Calculations on wurtzite AgI with DFT (r2SCAN) yield an optical permittivity ε_opt of 4.59, a lowest optical phonon frequency at Γ of 18 cm-1, a highest Γ-point phonon frequency including LO–TO splitting of 116 cm-1 and a mean polar phonon frequency of 97 cm-1. As measured, it has an electronic permittivity of 4.2 (β (wurtzite)).

With DFT (r2SCAN), we obtain for monoclinic BaAg2CuTe3 (barium silver copper telluride) (C2/m) a current spin polarization (I_maj − I_min)/(I_maj + I_min) of 0.0 %, a smallest principal plasma frequency of 0.25 eV, a maximum plasma frequency over all directions of 4.14 eV, an electron mean free path–resistivity product λρ_0 of 58.2 10⁻¹⁶ Ω m², a resistivity × electron MFP, best axis of 38.1 10⁻¹⁶ Ω m² and an electron velocity at the Fermi level of 12.84 10⁵ m/s.